Calculated properties

## La2NiRuO6 in #14, (010) surface, d_slab = 8.5 Å
r2SCAN meta-GGA results
maximum spin magnetic moment on a single atom: 1.624 Bohr magnetons

## Co2CuAl2 in I4/mmm, (110) surface, 4.0 Å film
r2SCAN meta-GGA results
electronic density of states near the Fermi level (within about 0.2 eV): 0.540 states/eV per atom
spin polarization around the Fermi energy: -33.91 %
maximum spin magnetic moment on a single atom: 1.738 Bohr magnetons

## LiBrF4 in I-4, S substituting for Br, 25% S
r2SCAN meta-GGA results
net spin magnetisation per cell: 1 Bohr magnetons
maximum spin magnetic moment on a single atom: 0.340 Bohr magnetons

## Ti6HfCN6 in #160
MS1 results
electronic density of states near the Fermi level (within about 0.4 eV): 0.371 states/eV per atom

## Ba2In5Ga3 in #115, Ga_{i}[0], 30 atoms per supercell, pure elements as reference
r2SCAN meta-GGA results
formation enthalpy: 1.58 eV

## CaPbGeO4 in #43
DFT-LDA results
average electron effective mass: 1.23 mₑ

## TaVO5 in #62, Ge_{O} (site 3 of 4), sublattice concentration 1/20
PBEsol+DMFT results
long-time d-shell moment in the paramagnet (maximum over sites): 1.917 Bohr magnetons
instantaneous d-shell moment (maximum over sites): 2.156 Bohr magnetons

## Hf2PSe2 in #12
rev-vdW-DF2 results
average volume per atom: 21.7 Å³/atom

## Nb13Pd3 in #38
r²SCAN+rVV10 results
electronic density of states near the Fermi level (within about 0.4 eV): 0.851 states/eV per atom

## Sr2AuN in #166, (11-20) surface, d_slab = 7.6 Å
r2SCAN meta-GGA results
E_vac − E_VBM: 2.69 eV

## Nb8Co in #139, (100) surface, d_slab = 4.8 Å
r2SCAN meta-GGA results
total magnetic moment per atom: 0.26 μB/atom

## NiGaO3 in R-3, (001) surface, 8.8 Å film
HSE03 results
remark: doubtful: it includes the strain energy of another functional's geometry
surface energy σ: 0.63 J/m^2

## NaHgPO4 in #63, As_{O} (site 2 of 2), sublattice concentration 1/16
DFT-LDA results
computed largest spacing between adjacent energy levels near the Fermi level: 0.588 eV
computed gap between the highest occupied and lowest unoccupied levels: 0.588 eV

## C15 TaCo2, vanadium substitutional on Co, sublattice concentration 1/16
r2SCAN meta-GGA results
a-axis length: 6.780 Å
avg. dopant–NN distance (6 neighbors): 2.393 Å
relative change in volume per atom: 1.055 %

## Ge7Si5C4 in #1
HISS results
electronic density of states near the Fermi level (within about 0.4 eV): 0.083 states/eV per atom

## YAgCu in #107, (110) surface, d_slab = 5.0 Å
HSE06 hybrid DFT results
computed energy band gap: 0.00 eV

## Ru4CoNi3Al8 in #139
r2SCAN meta-GGA results
computed energy band gap: 0.00 eV

## TiFeSi in P-62m, neutral Si-on-Ti antisite, 27-atom cell
GGA-PBEsol results
electronic density of states near the Fermi level (within about 0.4 eV): 0.655 states/eV per atom
spin polarization around the Fermi energy: 8.04 %
net spin magnetisation per cell: 4.641 Bohr magnetons
maximum spin magnetic moment on a single atom: 0.963 Bohr magnetons

## ZrPd2Si2 in #36, (010) surface, d_slab = 16.8 Å
HSE12s results
remark: doubtful: it includes the strain energy of another functional's geometry
surface energy σ: 1.97 J/m^2

## brownmillerite Ca2Al2O5, Pd_{Ca}, 6.25% Pd-doped
r2SCAN meta-GGA results
net spin magnetisation per cell: 2 Bohr magnetons
maximum spin magnetic moment on a single atom: 1.306 Bohr magnetons

## Ga4N2PAs in Cm, (010) surface, 3.5 Å film
GGA-PBEsol results
computed energy band gap: 2.16 eV

## Cd2Zn2S3Se in #160, Hg_{Cd} (site 1 of 4), sublattice concentration 1/12
DFT-LDA results
computed largest spacing between adjacent energy levels near the Fermi level: 0.215 eV
computed gap between the highest occupied and lowest unoccupied levels: 0.215 eV

## CsClF2 in #12, S_{Cl}, sublattice concentration 1/8
GGA-PBEsol results
substitution energy E_sub: 0.98 eV

## RbMnSe2 in I-4m2, (100) surface, 5.9 Å film
vdW-DF-cx results
remark: doubtful: the smearing may have much effect on the result
total magnetic moment per atom: 0.99 μB/atom

## InNiSb in F-43m, neutral Sb vacancy, 24-atom cell, from the pure elements
MACE-MPA-0 (machine-learned potential) results
formation enthalpy: 1.15 eV

## MgCd2Zn3Te6 in #25, V_{Zn}[0] (site 2 of 3), supercell of 24 atoms
AK13 results
maximum spin magnetic moment on a single atom: 0.277 Bohr magnetons

## YCu3Al2 in #191, N_{i}[0], 36 atoms per supercell, pure elements as reference
r2SCAN meta-GGA results
formation enthalpy: -0.80 eV

## gamma-SrRh2As2, Pb_{As}, sublattice concentration 1/10
HSE12s results
electronic density of states near the Fermi level (within about 0.4 eV): 0.400 states/eV per atom

## KPdH in Cmcm
vdW-DF2 results
remark: doubtful: it includes the strain energy of another functional's geometry
ΔH_f: -0.37 eV/atom

## TaNiCu in #187
EAM (force field) results
remark: without LO-TO splitting
ω_max(Γ): 266 cm^-1

## WGe2 in #139, Na_{W}, sublattice concentration 1/9
r²SCAN+SOC results
electronic density of states near the Fermi level (within about 0.4 eV): 0.222 states/eV per atom

## Ti4AlN3 in P63/mmc
GGA-PBEsol results
computed gap between the highest occupied and lowest unoccupied levels: 0.000 eV